Simulation summary

the gas-phase dissociative electron attachment e⁻ + CF2ICF2I → CF2ICFI + F⁻, parent molecule: tetrafluoro-1,2-diiodoethane by ωB97M-V//ωB97X-D3(BJ) (remark: not checked against measurements) => thermochemical threshold at 0 K 1.51 eV
gas-phase dissociative electron attachment e⁻ + WO2(OEt)2 → WO2(OEt)⁻ + OEt by ωB97M-V//ωB97X-D3(BJ) (remark: not checked against measurements; a structure keeps a stray imaginary mode) => thermochemical threshold at 0 K 2.44 eV
GaH⁺ + F + 2e⁻ channel in electron ionization of gaseous GaHF by CCSD(T)//ωB97X-D3(BJ) (remark: not checked against measurements) => thermochemical threshold at 0 K 12.49 eV
gas-phase dissociative electron attachment e⁻ + SiCl3(NEt2) → SiCl3 + NEt2⁻ by PBE0-D3(BJ)//ωB97X-D3(BJ) (remark: not checked against measurements) => thermochemical threshold at 0 K 3.36 eV
gas-phase dissociative ionization e⁻ + MoO2(acac) → MoO(acac) + O⁺ + 2 e⁻, acac: acetylacetonato by r²SCAN-D4//ωB97X-D3(BJ) (remark: not checked against measurements; a ground state's spin is unsure) => thermochemical threshold at 0 K 20.38 eV
gas-phase dissociative ionization e⁻ + BMe(NH2)2 → B(NH2)2 + CH3⁺ + 2 e⁻ by PBE0-D3(BJ)//ωB97X-D3(BJ) (remark: not checked against measurements) => thermochemical threshold at 0 K 14.32 eV
the gas-phase dissociative electron attachment e⁻ + WF5(OtBu) → WF5 + OtBu⁻ by ωB97M-V//ωB97X-D3(BJ) (remark: not checked against measurements) => thermochemical threshold at 0 K 2.18 eV
gas-phase ion-pair formation e⁻ + PH2(OiPr) → PH(OiPr)⁺ + H⁻ + e⁻ by r²SCAN-D4//ωB97X-D3(BJ) (remark: not checked against measurements) => thermochemical threshold at 0 K 10.13 eV
gas-phase dissociative ionization e⁻ + AcOnBu → CH3CH2CH2CHOC(O)CH3⁺ + H + 2 e⁻, parent molecule: butyl acetate by B2GP-PLYP-D3(BJ)//ωB97X-D3(BJ) (remark: this method's mean absolute error is over its lab check's limit) => thermochemical threshold at 0 K 10.51 eV
dissociation of an isolated SiH2(PH3) molecule into SiH(PH3) and H⁻ upon capture of a free electron by B2GP-PLYP-D3(BJ)//ωB97X-D3(BJ) (remark: not checked against measurements) => thermochemical threshold at 0 K 2.61 eV
RuCl3⁺ + NH2 + 2e⁻ channel in electron ionization of gas-phase RuCl3(NH2) by r²SCAN-D4//ωB97X-D3(BJ) (remark: not checked against measurements) => thermochemical threshold at 0 K 11.64 eV
gas-phase dissociative ionization e⁻ + InMe2(OCH2CF3) → InMe(OCH2CF3) + CH3⁺ + 2 e⁻ by ωB97M-V//ωB97X-D3(BJ) (remark: not checked against measurements) => thermochemical threshold at 0 K 12.48 eV
dissociation of an isolated WO(NH2) molecule into W(NH2) and O⁻ upon capture of a free electron by B2GP-PLYP-D3(BJ)//ωB97X-D3(BJ) (remark: not checked against measurements; a ground state's spin is unsure) => thermochemical threshold at 0 K 6.17 eV
Cl⁻ formation from gaseous CuFCl by electron-induced ion-pair dissociation, leaving CuF⁺ by r²SCAN-D4//ωB97X-D3(BJ) (remark: not checked against measurements; an electronic state is unsure) => thermochemical threshold at 0 K 10.09 eV
HOPO2OH⁺ + H + 2e⁻ channel in electron ionization of gaseous H3PO4, parent molecule: phosphoric acid by PBE0-D3(BJ)//ωB97X-D3(BJ) (remark: not checked against measurements) => thermochemical threshold at 0 K 15.31 eV
the gas-phase dissociative ionization e⁻ + HfClBr → HfCl + Br⁺ + 2 e⁻ by ωB97M-V//ωB97X-D3(BJ) (remark: not checked against measurements; includes a large, rough spin-orbit shift; spin-contaminated) => thermochemical threshold at 0 K 16.20 eV
MoBr2⁺ + CO + 2e⁻ channel in electron ionization of gas-phase MoBr2(CO) by r²SCAN-D4//ωB97X-D3(BJ) (remark: not checked against measurements) => thermochemical threshold at 0 K 9.64 eV
gas-phase DEA channel CF3CO + e⁻ → CF3⁻ + CO, parent molecule: trifluoroacetyl radical by CCSD(T)//ωB97X-D3(BJ) (remark: not checked against measurements) => thermochemical threshold at 0 K -1.56 eV
the gas-phase dissociative ionization e⁻ + AlBr3(CO) → AlBr2(CO)⁺ + Br + 2 e⁻ by ωB97M-V//ωB97X-D3(BJ) (remark: not checked against measurements) => thermochemical threshold at 0 K 11.13 eV
Cl⁻ formation from gaseous RuCl(OH) by electron-induced ion-pair dissociation, leaving Ru(OH)⁺ by PBE0-D3(BJ)//ωB97X-D3(BJ) (remark: not checked against measurements) => thermochemical threshold at 0 K 8.35 eV
dissociation of an isolated SeOCl molecule into SeCl and O⁻ upon capture of a free electron by B2GP-PLYP-D3(BJ)//ωB97X-D3(BJ) (remark: not checked against measurements) => thermochemical threshold at 0 K 2.51 eV
gas-phase dissociative ionization e⁻ + InMeI → InMe + I⁺ + 2 e⁻ by CCSD(T)//ωB97X-D3(BJ) (remark: not checked against measurements) => thermochemical threshold at 0 K 11.81 eV
gas-phase dissociative ionization e⁻ + Ru(C2Me2)(CO)4 → Ru(C2Me2)(CO)3 + CO⁺ + 2 e⁻, C2Me2: 2-butyne by r²SCAN-D4//ωB97X-D3(BJ) (remark: not checked against measurements) => thermochemical threshold at 0 K 14.78 eV
gas-phase dissociative electron attachment e⁻ + Sn(allyl)Cl3 → SnCl3 + allyl⁻ by PBE0-D3(BJ)//ωB97X-D3(BJ) (remark: not checked against measurements) => thermochemical threshold at 0 K 1.70 eV
the gas-phase dissociative ionization e⁻ + WO2(NMe2)2 → WO(NMe2)2⁺ + O + 2 e⁻ by B2GP-PLYP-D3(BJ)//ωB97X-D3(BJ) (remark: not checked against measurements) => thermochemical threshold at 0 K 13.57 eV
the gas-phase ion-pair formation e⁻ + LuOF → LuF⁺ + O⁻ + e⁻ by B2GP-PLYP-D3(BJ)//ωB97X-D3(BJ) (remark: not checked against measurements) => thermochemical threshold at 0 K 10.77 eV
dissociative attachment process e + IrO2Cl2 → Cl + IrO2Cl⁻ in the gas phase by B2GP-PLYP-D3(BJ)//ωB97X-D3(BJ) (remark: not checked against measurements; spin-contaminated) => thermochemical threshold at 0 K -1.47 eV
ion-pair production in the gas phase (e + SeO(OH)2 → SeO(OH)⁺ + OH⁻ + e) by PBE0-D3(BJ)//ωB97X-D3(BJ) (remark: not checked against measurements) => thermochemical threshold at 0 K 10.31 eV
the gas-phase dissociative electron attachment e⁻ + CF3OCF=CF2 → CF3OCFCF + F⁻, parent molecule: perfluoro(methyl vinyl ether) by r²SCAN-D4//ωB97X-D3(BJ) (remark: not checked against measurements) => thermochemical threshold at 0 K 2.05 eV
gas-phase electron-impact dissociative ionization Mo(O)H + e⁻ → O⁺ + MoH + 2e⁻ by r²SCAN-D4//ωB97X-D3(BJ) (remark: not checked against measurements) => thermochemical threshold at 0 K 19.61 eV
gas-phase electron-impact dissociative ionization IrCl2 + e⁻ → Cl⁺ + IrCl + 2e⁻ by r²SCAN-D4//ωB97X-D3(BJ) (remark: not checked against measurements) => thermochemical threshold at 0 K 17.21 eV
gas-phase electron-impact dissociative ionization MoH6 + e⁻ → H⁺ + MoH5 + 2e⁻ by B2GP-PLYP-D3(BJ)//ωB97X-D3(BJ) (remark: not checked against measurements) => thermochemical threshold at 0 K 16.12 eV